The (11-20) surface of NiPtBi2 (space group P-3m1) (10.7 Å film) was studied in HSE06 hybrid DFT, where its DOS near EF (about ±0.2 eV) equals 0.424 states/eV per atom.
Within HSE06 hybrid DFT, the (101) surface of V8Sn (space group I4/mmm) (5.8 Å film) is found to have a DOS near EF (about ±0.2 eV) of 0.730 states/eV per atom.
Within r²SCAN+rVV10, a Sc6IrCo5(010) slab (space group Cmmm, no. 65) (thickness t = 6.6 Å) is found to have a DOS near EF (about ±0.2 eV) of 0.723 states/eV per atom, a spin polarisation near the Fermi level of -31.05 % and a max. atomic spin moment ms of 1.476 μB.
Within r²SCAN+SOC, a Pd3CuIn2(110) slab (space group P4/mmm, no. 123) (thickness t = 9.2 Å) is found to have a DOS near EF (about ±0.2 eV) of 0.427 states/eV per atom.
Sr2Rh3Sb4 (space group Fmmm, no. 69) was studied in DFT (PBEsol), where its DOS near EF (about ±0.2 eV) equals 0.522 states/eV per atom, its isotropic shear modulus μ (Hill approximation) equals 37.23 GPa, its E_Hill equals 92.54 GPa, its VRH Poisson's ratio equals 0.243, its speed of sound (longitudinal, polycrystalline) equals 3.735 km/s and its S-wave velocity of the polycrystalline material equals 2.177 km/s.
Zr5Se4 (space group I4/m, no. 87) was studied in HISS, where its DOS near EF (about ±0.2 eV) equals 0.518 states/eV per atom.
a FeNi5(010) slab (space group Cmmm, no. 65) (thickness t = 15.6 Å) was studied in HSEsol, where its DOS near EF (about ±0.2 eV) equals 0.266 states/eV per atom and its max. atomic spin moment ms equals 3.448 μB.
Within r2SCAN meta-GGA, the (10-10) surface of Sc2PdGa3 (space group P63/mmc) (13.7 Å film) is found to have a DOS near EF (about ±0.2 eV) of 0.741 states/eV per atom.
The (110) surface of Rh4PtAl5 (space group P4/mmm) (4.2 Å film) was studied in HSE06 hybrid DFT, where its DOS near EF (about ±0.2 eV) equals 0.320 states/eV per atom.
an YMnFeSi2(100) slab (space group I-4m2, no. 119) (thickness t = 3.8 Å) was studied in r²SCAN+SOC, where its DOS near EF (about ±0.2 eV) equals 0.663 states/eV per atom, its max. atomic spin moment ms equals 3.543 μB and its maximum magnitude of the site-projected orbital moment equals 0.029 μB.
Within r2SCAN meta-GGA, the (100) surface of SrCu3Ge2 (space group C2/m) (7.1 Å film) (remark: doubtful) is found to have a DOS near EF (about ±0.2 eV) of 0.450 states/eV per atom.
A (110) film of GaSnBi (about 12 Å thick) was studied in optPBE-vdW (remark: doubtful), where its DOS near EF (about ±0.2 eV) equals 0.442 states/eV per atom.
a Ti2MoGa2(101) slab (space group P4/mbm, no. 127) (thickness t = 12.1 Å) was studied in vdW-DF-cx, where its DOS near EF (about ±0.2 eV) equals 0.725 states/eV per atom.
Within HSE12, FeNi2 (space group P-62m, no. 189) (remark: doubtful: the cells may be in different spin or electronic states, so their differences needn't come from the stated change) is found to have a DOS near EF (about ±0.2 eV) of 0.281 states/eV per atom, a spin polarisation near the Fermi level of -16.64 % and a max. atomic spin moment ms of 3.375 μB.
Within DFT (PBEsol), the (001) surface of TaV5W6 (space group Immm) (13.0 Å film) is found to have a DOS near EF (about ±0.2 eV) of 0.873 states/eV per atom.
Within DFT-LDA, a V2Sn(101) slab (space group I4/mmm, no. 139) (thickness t = 6.1 Å) is found to have a DOS near EF (about ±0.2 eV) of 1.187 states/eV per atom.
Within HSEsol, a (100) film of BaRuIrAs2 (thickness ≈ 8 Å, Cu substituted for the outermost Ru) is found to have a DOS near EF (about ±0.2 eV) of 0.273 states/eV per atom.
CuAl4 (space group R-3m, no. 166) was studied in HSE06 hybrid DFT, where its DOS near EF (about ±0.2 eV) equals 0.331 states/eV per atom.
Within HSE06 hybrid DFT, a Nb6PtGa(100) slab (space group I4/mmm, no. 139) (thickness t = 4.8 Å) is found to have a DOS near EF (about ±0.2 eV) of 0.717 states/eV per atom.
Within HSE06 hybrid DFT, Sc6FeSe2 (space group P-62m, no. 189) is found to have a DOS near EF (about ±0.2 eV) of 0.702 states/eV per atom.
Ni2Si (space group P4/nmm) was studied in HSE06 hybrid DFT, where its DOS near EF (about ±0.2 eV) equals 0.124 states/eV per atom.
Within DFT (PBEsol), a Ti4W(001) slab (space group P2_1/m, no. 11) (thickness t = 13.8 Å) is found to have a DOS near EF (about ±0.2 eV) of 1.542 states/eV per atom.
Within HSE06 hybrid DFT, CaSbF6 (space group R-3, no. 148) (remark: doubtful: the cells may differ in a second way, such as a distortion that only some of them made, so their differences needn't come from the stated change) is found to have a DOS near EF (about ±0.2 eV) of 0.560 states/eV per atom.
Within HSE12s, a (110) film of Mn2CoZn (approximately 8 Å thick) is found to have a DOS near EF (about ±0.2 eV) of 0.319 states/eV per atom, a spin polarisation near the Fermi level of -2.66 % and a max. atomic spin moment ms of 4.321 μB.